RPBE predicts that vacancy-mediated Si diffusion on the Ag sublattice in fcc Ag (path: the lowest for long-range travel) has a barrier height for migration of 0.38 eV.